With r2SCAN, we obtain for La3Mn4Sn4 in No. 71 a heat of formation of -0.6 eV/atom.
Calculations on PdAl2 in Pnma with r2SCAN yield a heat of formation of -0.6 eV/atom.
Calculations on K3MnBrF6 in P4/mbm with r²SCAN+U yield a heat of formation of -2.7 eV/atom.
With r2SCAN, we obtain for BaAg6Se4 in No. 187 a heat of formation of -0.5 eV/atom.